Computed values

RaFe₂F₇ (P-1) by r2SCAN+U => electrons per atom (filled shells, Fe 3d) 5.8, band centre from the valence band top (filled shells, Fe 3d) -5.62 eV, electrons per atom (filled shells, F 2p) 5.7, band centre from the valence band top (filled shells, F 2p) -5.28 eV
Dy₂Ru₃Ge₅ (Ibam) by r2SCAN meta-GGA => electrons per atom (filled shells, Dy 5d) 2.1, band centre from the Fermi level (filled shells, Dy 5d) -2.95 eV, electrons per atom (filled shells, Ru 4d) 7.5, band centre from the Fermi level (filled shells, Ru 4d) -2.61 eV, electrons per atom (filled shells, Ge 4s) 1.3, band centre from the Fermi level (filled shells, Ge 4s) -9.26 eV
C₇H₈N₂OS₂ (P-1) by r2SCAN+rVV10 => electrons per atom (filled shells, N 2p) 3.2, band centre from the valence band top (filled shells, N 2p) -5.76 eV, electrons per atom (filled shells, S 3p) 4.1, band centre from the valence band top (filled shells, S 3p) -2.56 eV
Nd2Co2SiC (Immm) by r2SCAN meta-GGA => electrons per atom (filled shells, Nd 5d) 2.1, band centre from the Fermi level (filled shells, Nd 5d) -2.47 eV, electrons per atom (filled shells, Co 3d) 7.9, band centre from the Fermi level (filled shells, Co 3d) -2.18 eV, electrons per atom (filled shells, Si 3p) 3.1, band centre from the Fermi level (filled shells, Si 3p) -3.12 eV
Cs₃ClF₆ (Immm) by r2SCAN meta-GGA => electrons per atom (filled shells, Cs 5p) 5.9, band centre from the valence band top (filled shells, Cs 5p) -5.70 eV, electrons per atom (filled shells, Cl 3p) 3.5, band centre from the valence band top (filled shells, Cl 3p) -6.25 eV, electrons per atom (filled shells, F 2p) 5.6, band centre from the valence band top (filled shells, F 2p) -2.66 eV
TiNbGe2As2 (P4mm) by r2SCAN meta-GGA => electrons per atom (filled shells, Ge 4p) 2.8, electrons per atom (filled shells, As 4s) 1.6, band centre from the Fermi level (filled shells, As 4s) -11.02 eV, electrons per atom (filled shells, As 4p) 3.5, band centre from the Fermi level (filled shells, As 4p) -3.22 eV
Bi₅O₇F (C2/m) by r2SCAN+rVV10 => electrons per atom (filled shells, Bi 6s) 1.7, band centre from the valence band top (filled shells, Bi 6s) -8.35 eV, electrons per atom (filled shells, Bi 6p) 1.4, band centre from the valence band top (filled shells, Bi 6p) -3.53 eV, electrons per atom (filled shells, O 2p) 5.0, band centre from the valence band top (filled shells, O 2p) -2.59 eV
Li₂PbHgF₈ (C2/m) by r2SCAN meta-GGA => electrons per atom (filled shells, Pb 6s) 0.8, band centre from the valence band top (filled shells, Pb 6s) -7.22 eV, electrons per atom (filled shells, Pb 6p) 0.7, band centre from the valence band top (filled shells, Pb 6p) -4.01 eV, electrons per atom (filled shells, Hg 5d) 9.9, band centre from the valence band top (filled shells, Hg 5d) -3.81 eV
RbNa₂BO₃ (Pmmn) by r2SCAN meta-GGA => electrons per atom (filled shells, Rb 4p) 5.9, band centre from the valence band top (filled shells, Rb 4p) -10.40 eV, electrons per atom (filled shells, B 2p) 1.1, band centre from the valence band top (filled shells, B 2p) -4.03 eV, electrons per atom (filled shells, O 2p) 5.2, band centre from the valence band top (filled shells, O 2p) -2.38 eV
AgRh(SO₄)₂ (C2/m) by r2SCAN meta-GGA => electrons per atom (filled shells, Ag 4d) 9.9, band centre from the valence band top (filled shells, Ag 4d) -1.07 eV, electrons per atom (filled shells, Rh 4d) 7.3, band centre from the valence band top (filled shells, Rh 4d) -2.32 eV, electrons per atom (filled shells, S 3p) 1.2, band centre from the valence band top (filled shells, S 3p) -7.66 eV
KMnPuCl₆ (P-31c) by r2SCAN+U => electrons per atom (filled shells, K 3p) 6.0, band centre from the valence band top (filled shells, K 3p) -12.68 eV, electrons per atom (filled shells, Mn 3d) 5.2, band centre from the valence band top (filled shells, Mn 3d) -3.37 eV, electrons per atom (filled shells, Pu 6d) 1.7, electrons per atom (filled shells, Pu 5f) 5.2
NaBiHgF₆ (P3) by r2SCAN meta-GGA => electrons per atom (filled shells, Bi 6s) 1.9, band centre from the valence band top (filled shells, Bi 6s) -7.05 eV, electrons per atom (filled shells, Bi 6p) 0.9, band centre from the valence band top (filled shells, Bi 6p) -3.90 eV, electrons per atom (filled shells, Hg 5d) 9.9, band centre from the valence band top (filled shells, Hg 5d) -3.80 eV
Y₄GaSnO (Cmcm) by r2SCAN meta-GGA => electrons per atom (filled shells, Sn 5s) 1.3, band centre from the Fermi level (filled shells, Sn 5s) -7.73 eV, electrons per atom (filled shells, Sn 5p) 3.3, band centre from the Fermi level (filled shells, Sn 5p) -2.27 eV, electrons per atom (filled shells, O 2p) 4.9, band centre from the Fermi level (filled shells, O 2p) -6.20 eV
Fr2Cu2HfSe4 (C222) by r2SCAN+rVV10 => electrons per atom (filled shells, Cu 3d) 9.8, band centre from the valence band top (filled shells, Cu 3d) -1.52 eV, electrons per atom (filled shells, Hf 5d) 3.0, electrons per atom (filled shells, Se 4p) 4.8, band centre from the valence band top (filled shells, Se 4p) -2.49 eV
CuAg2Ga8 (Immm) by r2SCAN meta-GGA => electrons per atom (filled shells, Ga 4p) 2.0, band centre from the Fermi level (filled shells, Ga 4p) -3.88 eV
cubic Cu₃B₇O₁₃Cl boracite by r2SCAN+U => electrons per atom (filled shells, Cl 3p) 5.7, band centre from the valence band top (filled shells, Cl 3p) -0.52 eV
Ba₅Al₅Sn (P-6m2) by r2SCAN meta-GGA => electrons per atom (filled shells, Sn 5p) 4.2, band centre from the Fermi level (filled shells, Sn 5p) -0.87 eV
LaCu₂Zn₅ (Immm) by r2SCAN meta-GGA => electrons per atom (filled shells, Zn 3d) 10, band centre from the Fermi level (filled shells, Zn 3d) -7.35 eV
RbCoAsF₆ (P1) by r2SCAN+U => electrons per atom (filled shells, Rb 4p) 6.0, band centre from the valence band top (filled shells, Rb 4p) -8.75 eV, electrons per atom (filled shells, Co 3d) 7.1, band centre from the valence band top (filled shells, Co 3d) -2.39 eV, electrons per atom (filled shells, As 4s) 1.6, band centre from the valence band top (filled shells, As 4s) -7.66 eV
LaAuOSe (Cmme) by r2SCAN meta-GGA => electrons per atom (filled shells, La 5d) 1.2, band centre from the valence band top (filled shells, La 5d) -3.92 eV, electrons per atom (filled shells, La 4f) 0.2, band centre from the valence band top (filled shells, La 4f) -3.11 eV, electrons per atom (filled shells, Au 5d) 9.6, band centre from the valence band top (filled shells, Au 5d) -3.95 eV
CH₃KO₄S (P2₁/c) by r2SCAN+rVV10 => electrons per atom (filled shells, O 2p) 4.8, band centre from the valence band top (filled shells, O 2p) -2.71 eV, electrons per atom (filled shells, S 3p) 1.2, band centre from the valence band top (filled shells, S 3p) -5.72 eV
ordered Zr₀.₇₅Ti₀.₂₅Bi (Pmmn) by r2SCAN+rVV10 => electrons per atom (filled shells, Zr 4d) 3.1, band centre from the Fermi level (filled shells, Zr 4d) -1.93 eV, electrons per atom (filled shells, Ti 3d) 2.9, band centre from the Fermi level (filled shells, Ti 3d) -1.38 eV, electrons per atom (filled shells, Bi 6s) 1.7, band centre from the Fermi level (filled shells, Bi 6s) -11.19 eV
La₆SbSe₅ (C2/m) by r2SCAN+rVV10 => electrons per atom (filled shells, La 5d) 2.1, electrons per atom (filled shells, La 4f) 0.2, band centre from the Fermi level (filled shells, La 4f) -2.21 eV, electrons per atom (filled shells, Sb 5s) 1.4, band centre from the Fermi level (filled shells, Sb 5s) -9.44 eV, electrons per atom (filled shells, Sb 5p) 3.7
SrRh₂B₂ (Fddd) by r2SCAN meta-GGA => electrons per atom (filled shells, Rh 4d) 8.2, band centre from the Fermi level (filled shells, Rh 4d) -3.52 eV, electrons per atom (filled shells, B 2p) 2.4, band centre from the Fermi level (filled shells, B 2p) -3.65 eV